Pd$_2$AgBi [Fm$\bar{3}$m]
functional: r²SCAN
cell volume per atom: 18.2 Å³ per atom

27R-SiC [R3m], (11$\bar{2}$3) facet
functional: r²SCAN
remark: may be polar
surface energy: 3.31 J/m^2
experiment: SiC (phase not stated): mean surface energy = 2.8 J/m² (ceramic)

HP3-SiS$_2$
functional: Kwant, on bands from HSE06 with spin-orbit coupling
remark: or less, for an indirect gap, without phonons
peak forward tunneling current density: -6 log₁₀ of A/cm²
tunnelling current density under 0.3 V reverse bias: -6 log₁₀ of A/cm²

Zr2Ga3 [Fdd2], (100) surface
functional: r2SCAN+rVV10
workfunction: 3.92 eV

LaRu$_2$Ge$_2$ [I4/mmm]
functional: r2SCAN+rVV10
current spin polarization P (majority minus minority): 0.00 %
root-mean-square Fermi speed ⟨v_F²⟩^(1/2): 5.57 10⁵ m/s
smallest principal plasma frequency: 3.17 eV
ρ$_{0λ}$: 17.4 10⁻¹⁶ Ω m²
resistivity × electron MFP, best axis: 10.3 10⁻¹⁶ Ω m²
worst-axis ρλ product: 26.3 10⁻¹⁶ Ω m²

kesterite-type Cu$_2$MgSnS$_4$
functional: r2SCAN+rVV10
density ρ: 4.06 g/cc
E$_{compound}$ − E$_{competing}$ phases: 30 meV/atom
cohesive energy of the solid: 3.96 eV atom⁻¹

Fe$_5$Pd$_7$ [P4/mmm], (113) facet
functional: r²SCAN
workfunction: 4.70 eV

AgZn$_2$InTe$_4$ [I$\bar{4}$2m]
functional: r2SCAN+rVV10
hydrostatic charge constant (d$_h$): 0.0 pC/N
highest piezoelectric charge constant in shear: 0.3 pC/N
k²_max (thickness-shear mode): 0.0 %

AgMg$_2$InS$_4$ [Cm]
functional: PBEsol, with HSE06's band energies
remark: not converged
hole momentum relaxation time: 8 fs

Ga4Te [I4/m]
functional: r2SCAN+rVV10
density ρ: 6.43 g/cc
E$_{compound}$ − E$_{competing}$ phases: 335 meV/atom
cohesive energy of the solid: 2.76 eV atom⁻¹
D(E$_F$): 0.37 per eV per atom

Mg$_6$Rh$_5$Cu [Immm]
functional: linear response in r2SCAN
EPC constant λ (r2SCAN, SOC-corrected where applicable): 0.18

FeGe$_3$ [P$\bar{1}$]
functional: r²SCAN
density ρ: 7.17 g/cc
E$_{compound}$ − E$_{competing}$ phases: 277 meV/atom
cohesive energy of the solid: 3.82 eV atom⁻¹
D(E$_F$): 0.24 per eV per atom